Calculated properties

At the r2SCAN+rVV10 level, the (001) surface of LaBiOS2 (P4/nmm) (ending in S over Bi) shows an outward shift δz of outer S atoms with respect to mid-slab of -0.14 Å. According to r2SCAN+rVV10, the (011) orthorhombic ZnScInSe3 surface (Cmcm) (outermost layer Zn, subsurface 2 Se) has an outward shift δz of outer Zn atoms with respect to mid-slab of -0.26 Å. At the r2SCAN level, the (10-10) trigonal K2Mg2Si2O7 surface (P-31m) (outermost layer KMg, subsurface 2 O) shows an outward shift δz of outer K atoms with respect to mid-slab of 0.41 Å and an outward shift δz of outer Mg atoms with respect to mid-slab of -0.35 Å. According to r2SCAN+rVV10, the (100) orthorhombic SrSc2Se4 surface (Pnma) (outermost layer Sr, subsurface Se) has an outward shift δz of outer Sr atoms with respect to mid-slab of -0.44 Å. At the r2SCAN+U level, the (011) β-cobalt sulfate surface (outermost layer O, subsurface half a layer of Co and O) shows an outward shift δz of outer O atoms with respect to mid-slab of 0.06 Å. At the r2SCAN level, the (011) orthorhombic AgPdRhO4 surface (Imma) (outermost layer half a layer of Pd, subsurface Ag) shows an outward shift δz of outer Pd atoms with respect to mid-slab of 0.08 Å. According to r2SCAN, the (110) orthorhombic Na3LiP2O7 surface (C222_1) (outermost layer Na, subsurface O (out of LiO), Li (out of LiO), O and NaPO) has an outward shift δz of outer Na atoms with respect to mid-slab of -0.53 Å. According to r2SCAN, the (10-10) low-temperature phase manganese bismuth surface (P6_3/mmc) (outermost layer Bi, subsurface 2 Mn) has an outward shift δz of outer Bi atoms with respect to mid-slab of -0.01 Å. According to r2SCAN+rVV10, the (011) surface of BaTeSe3 (Pnma) (ending in Se over Ba) has an outward shift δz of outer Se atoms with respect to mid-slab of 0.06 Å. At the r2SCAN level, the (101) tetragonal MgRu2O6 surface (P4_2/mnm) (outermost layer O, subsurface RuO) shows an outward shift δz of outer O atoms with respect to mid-slab of 0.92 Å. According to r2SCAN+rVV10, the (10-2) surface of As2S3O12 (P21/c) (ending in O over half a plane of O and O) has an outward shift δz of outer O atoms with respect to mid-slab of -0.28 Å. At the r2SCAN level, the (11-1) monoclinic YNi2B2 surface (C2/c) (outermost layer Y, subsurface Ni) shows an outward shift δz of outer Y atoms with respect to mid-slab of -0.12 Å. At the r2SCAN level, the (001) ThCr2Si2-type HoIr2Si2 surface (outermost layer half a layer of Ho, subsurface Si) shows an outward shift δz of outer Ho atoms with respect to mid-slab of -0.38 Å. According to r2SCAN+rVV10, the (0001) surface of NaNdSe2 (R-3m) (ending in half a plane of Na over Se) has an outward shift δz of outer Na atoms with respect to mid-slab of -0.44 Å. At the r2SCAN+U level, the (11-20) surface plane of rhombohedral barium hexafluoronickelate(IV) (BaNiF6) (R-3m) (outermost layer 2 F, subsurface BaNiF2) shows an outward shift δz of outer F atoms with respect to mid-slab of 0.01 Å. At the r2SCAN level, the (110) surface plane of orthorhombic magnesium sulfate (MgSO4) (Cmcm) (outermost layer O, subsurface S and 2 O) shows an outward shift δz of outer O atoms with respect to mid-slab of -0.02 Å. At the r2SCAN level, the (001) orthorhombic BaPd2Si2 surface (Cmcm) (outermost layer half a layer of Ba, subsurface Si) shows an outward shift δz of outer Ba atoms with respect to mid-slab of -0.38 Å. At the r2SCAN+rVV10 level, the (100) tetragonal LaSbS surface (P4/nmm) (outermost layer half a layer of LaSbS, subsurface LaSbS) shows an outward shift δz of outer La atoms with respect to mid-slab of -0.43 Å, an outward shift δz of outer Sb atoms with respect to mid-slab of 0.01 Å and an outward shift δz of outer S atoms with respect to mid-slab of -0.20 Å. According to r2SCAN, the (100) surface plane of orthorhombic barium magnesium fluoride (BaMgF4) (Cmcm) (outermost layer BaMgF4, subsurface BaMgF4) has an outward shift δz of outer Ba atoms with respect to mid-slab of -0.06 Å and an outward shift δz of outer Mg atoms with respect to mid-slab of -0.15 Å. At the r2SCAN+U level, the (10-4) surface plane of monoclinic manganese(II) phosphate (Mn3(PO4)2) (P2_1/c) (outermost layer O, subsurface O) shows an outward shift δz of outer O atoms with respect to mid-slab of -0.19 Å. At the r2SCAN level, the (100) surface of TaNbC (C2/m) (ending in TaNb over 2 C) shows an outward shift δz of outer Nb atoms with respect to mid-slab of -0.02 Å and an outward shift δz of outer Ta atoms with respect to mid-slab of -0.04 Å. At the r2SCAN+rVV10 level, the (100) surface of CdZn3Te4 (P-43m) (ending in half a plane of Zn over 2 Te) shows an outward shift δz of outer Zn atoms with respect to mid-slab of -1.39 Å. According to r2SCAN+rVV10, the (110) zinc blende magnesium telluride surface (outermost layer MgTe, subsurface MgTe) has an outward shift δz of outer Te atoms with respect to mid-slab of 0.18 Å and an outward shift δz of outer Mg atoms with respect to mid-slab of -0.53 Å. According to r2SCAN, the (001) tetragonal ZrTaSb surface (I4/mmm) (outermost layer Zr, subsurface Sb) has an outward shift δz of outer Zr atoms with respect to mid-slab of -0.21 Å.